Calculated properties

1. Al (space group I41/amd): r²SCAN resistivity times mean free path, ρλ (in the basal plane) 5.114 10⁻¹⁶ Ω m², resistivity times mean free path, ρλ (along c) 4.551 10⁻¹⁶ Ω m²
2. Li (space group Fm-3m): MEAM (force field) energy relative to the bcc structure -0.29 meV/atom
3. PtAu (space group R-3m): PBEsol density of states within about 0.2 eV of the Fermi level 0.588 states/eV per atom, mean Fermi velocity 6.362 10⁵ m/s, Drude plasma energy (mean over directions) 6.908 eV, Drude plasma energy (in the basal plane) 7.206 eV, Drude plasma energy (along c) 6.268 eV, resistivity times mean free path, ρλ (mean over directions) 8.089 10⁻¹⁶ Ω m²
4. InAlN2 (space group R3m): HSE06@PBE calculated smallest direct gap 1.928 eV; vs expt.: Al0.5In0.5N (alloy, wurtzite, P63mc): optical gap 2.56 eV (film, sputtered on sapphire, degenerate n-type 10^20-10^21 cm-3, Burstein-Moss shifted)